glassy 34.2B2O3-65.8CaO (mol%) | DFT-r2SCAN (remark: a learned potential made the glass) | static dielectric constant: 9.237
glassy 70.4Y2O3-14.8Al2O3-14.8SiO2 (mol%) | DFT-r2SCAN (remark: a learned potential made the glass) | static dielectric constant: 15.322
glassy 54Al2O3-46B2O3 (mol%) | DFT-r2SCAN (remark: a learned potential made the glass) | static dielectric constant: 6.324
glassy Si0.68Sr0.32O0.401N0.853 | DFT-r2SCAN (remark: a learned potential made the glass) | static dielectric constant: 9.916
amorphous Hf35Ta24Si22La19 oxide | DFT-r2SCAN (remark: a learned potential made the glass) | static dielectric constant: 15.626
amorphous Al34Nb11Te55 oxide | DFT-r2SCAN (remark: a learned potential made the glass) | static dielectric constant: 14.259
glassy Ge32Sb16Se31Te21 | DFT-r2SCAN (remark: a learned potential made the glass) | static dielectric constant: 27.098
amorphous Hf21Te79 oxide | DFT-r2SCAN (remark: a learned potential made the glass) | static dielectric constant: 18.333
glassy 67ZrO2-33TiO2 (mol%) | DFT-r2SCAN (remark: a learned potential made the glass) | static dielectric constant: 25.392
glassy 23.8Nb2O5-46.2HfO2-20La2O3-10Y2O3 (mol%) | DFT-r2SCAN (remark: a learned potential made the glass) | static dielectric constant: 21.595
glassy Zr0.67Hf0.33O1.042N0.639 | DFT-r2SCAN (remark: a learned potential made the glass) | static dielectric constant: 25.626
glassy Al40O60 | DFT-r2SCAN (remark: a learned potential made the glass) | static dielectric constant: 7.95 | electronic dielectric constant: 2.79
amorphous Ge15Se65Te20 | DFT-r2SCAN (remark: a learned potential made the glass) | static dielectric constant: 13.453
glassy 43.1Al2O3-19.5Y2O3-37.4HfO2 (mol%) | DFT-r2SCAN (remark: a learned potential made the glass) | static dielectric constant: 12.938
glassy Ge35Sb14Se29Te22 | DFT-r2SCAN (remark: a learned potential made the glass) | static dielectric constant: 29.051
glassy 52.1HfO2-21.2Al2O3-26.7SiO2 (mol%) | DFT-r2SCAN (remark: a learned potential made the glass) | static dielectric constant: 11.429